HISS gives AuAgY₂Te (space group No. 187) (under 1.5 GPa pressure) a near-Fermi-level density of states (DOS, window half-width ≈ 0.2 eV) of 0.740 states/eV per atom.

r2SCAN+D3(BJ) gives Ti2SnN (space group R3m) a near-Fermi-level density of states (DOS, window half-width ≈ 0.2 eV) of 0.544 states/eV per atom, a mean carrier speed at the Fermi energy of 3.971 10⁵ m/s, a direction-averaged ω_p of 4.569 eV, an ω_p (basal plane) of 5.266 eV, an ω_p ∥ c of 2.678 eV and an orientationally averaged ρλ figure of merit of 12.51 10⁻¹⁶ Ω m².

AM05 gives Ga₄N₃As (space group No. 156) ((101̄0) plane strained biaxially by +3%) a near-Fermi-level density of states (DOS, window half-width ≈ 0.2 eV) of 0.110 states/eV per atom.

LDA gives ZrAgInAl (space group Pmmm) a near-Fermi-level density of states (DOS, window half-width ≈ 0.2 eV) of 0.352 states/eV per atom and a mean carrier speed at the Fermi energy of 5.976 10⁵ m/s.

vdW-DF-C09 gives Al₃Ru₂ (space group No. 139) (+3.38% shear, axes [100] and [001]) a near-Fermi-level density of states (DOS, window half-width ≈ 0.2 eV) of 0.285 states/eV per atom, a total energy per atom referenced to zero strain of 5.798 meV per atom and a shear stress τ of 3.960 GPa.

OFR2 gives Ga₂Zn₂Mg₂Sr (space group No. 166) a near-Fermi-level density of states (DOS, window half-width ≈ 0.2 eV) of 0.263 states/eV per atom.

MS0 predicts that CuLa₂Si (space group No. 225) has a near-Fermi-level density of states (DOS, window half-width ≈ 0.2 eV) of 0.847 states/eV per atom and a mean carrier speed at the Fermi energy of 2.742 10⁵ m/s.

PBEsol gives Nb₄Ta₃ (space group No. 139) ((110) plane strained biaxially by +1.5%) a near-Fermi-level density of states (DOS, window half-width ≈ 0.2 eV) of 1.479 states/eV per atom, a total energy per atom referenced to zero strain of 3.545 meV per atom and an average in-plane stress (σ_xx + σ_yy)/2 (tensile > 0) of 2.465 GPa.

SOGGA predicts that AlB2-type ZrB₂ (space group No. 191) (+4.5% shear, axes [112̄0] and [11̄00]) has a near-Fermi-level density of states (DOS, window half-width ≈ 0.2 eV) of 0.101 states/eV per atom, a total energy per atom referenced to zero strain of 17.44 meV per atom and a shear stress τ of 12.25 GPa.

r2SCAN predicts that FePd₇ (space group No. 225) has a near-Fermi-level density of states (DOS, window half-width ≈ 0.2 eV) of 1.013 states/eV per atom, a spin polarization around the Fermi energy of -66.11 % and a maximum spin magnetic moment on a single atom of 3.634 μB.

r2SCAN gives W2Mo3 (space group I4/mmm) a near-Fermi-level density of states (DOS, window half-width ≈ 0.2 eV) of 0.494 states/eV per atom, a direction-averaged ω_p of 7.787 eV, an ω_p (basal plane) of 7.875 eV, an ω_p ∥ c of 7.607 eV, an orientationally averaged ρλ figure of merit of 7.521 10⁻¹⁶ Ω m² and a basal-plane ρλ of 7.333 10⁻¹⁶ Ω m².

r2SCAN gives ZrScGe (space group No. 129) a near-Fermi-level density of states (DOS, window half-width ≈ 0.2 eV) of 0.587 states/eV per atom, a direction-averaged ω_p of 3.015 eV, an ω_p (basal plane) of 3.456 eV, an ω_p ∥ c of 1.841 eV, an orientationally averaged ρλ figure of merit of 20.94 10⁻¹⁶ Ω m² and a basal-plane ρλ of 16.65 10⁻¹⁶ Ω m².

optB88-vdW gives AuZrCl₆ (space group No. 2) ((010) plane strained biaxially by -2%) a near-Fermi-level density of states (DOS, window half-width ≈ 0.2 eV) of 0.571 states/eV per atom, a total energy per atom referenced to zero strain of 4.275 meV per atom and an average in-plane stress (σ_xx + σ_yy)/2 (tensile > 0) of -1.420 GPa.

r2SCAN predicts that CuAl (space group Pm-3m) (+2.4% biaxial strain in the (001) plane, other dimensions held) has a near-Fermi-level density of states (DOS, window half-width ≈ 0.2 eV) of 0.308 states/eV per atom, a mean carrier speed at the Fermi energy of 9.002 10⁵ m/s and an average in-plane stress (σ_xx + σ_yy)/2 (tensile > 0) of 5.075 GPa.

HSEsol predicts that InCuPd₄ (space group No. 156) (constrained to the Ag₄CuIn lattice) has a near-Fermi-level density of states (DOS, window half-width ≈ 0.2 eV) of 0.510 states/eV per atom, a spin polarization around the Fermi energy of -36.13 % and a maximum spin magnetic moment on a single atom of 0.461 μB.

r2SCAN predicts that AlNiTa (space group No. 187) (constrained to the TaNiGa lattice) has a near-Fermi-level density of states (DOS, window half-width ≈ 0.2 eV) of 0.604 states/eV per atom, a mean carrier speed at the Fermi energy of 2.668 10⁵ m/s, a spin polarization around the Fermi energy of -34.00 % and a maximum spin magnetic moment on a single atom of 0.237 μB.

LDA gives SnTi₃C (space group No. 221) a near-Fermi-level density of states (DOS, window half-width ≈ 0.2 eV) of 1.177 states/eV per atom.

r2SCAN+rVV10 gives TaRuNiAl (space group F-43m) (remark: doubtful: the average over energy may be far from the value at the Fermi level itself, and can even change the other way) a near-Fermi-level density of states (DOS, window half-width ≈ 0.2 eV) of 0.761 states/eV per atom.

r2SCAN predicts that Zn₃Pd (space group No. 194) has a near-Fermi-level density of states (DOS, window half-width ≈ 0.2 eV) of 0.274 states/eV per atom.

LDA gives Cu₃Rh₂ (space group No. 166) (constrained to the Au₂Cu₃ lattice) a near-Fermi-level density of states (DOS, window half-width ≈ 0.2 eV) of 1.218 states/eV per atom, a spin polarization around the Fermi energy of -43.25 % and a maximum spin magnetic moment on a single atom of 0.758 μB.

r2SCAN-L gives Nb2Ge (space group P-62m) a near-Fermi-level density of states (DOS, window half-width ≈ 0.2 eV) of 0.979 states/eV per atom.

WC gives GaZn₂Cd (space group No. 123) (constrained to the AuZn₂Ga lattice) a near-Fermi-level density of states (DOS, window half-width ≈ 0.2 eV) of 0.252 states/eV per atom.

PBEsol predicts that NiMo₂Ti₃ (space group No. 123) has a near-Fermi-level density of states (DOS, window half-width ≈ 0.2 eV) of 1.068 states/eV per atom, an isotropic shear modulus μ (Hill approximation) of 39.11 GPa, an aggregate Young's modulus Y (VRH) of 109.4 GPa, a c11 of 250.7 GPa, a c12 of 157.5 GPa and a c13 of 128.5 GPa.

BLYP+U gives Ti₄C₃O (space group No. 65) a near-Fermi-level density of states (DOS, window half-width ≈ 0.2 eV) of 0.355 states/eV per atom.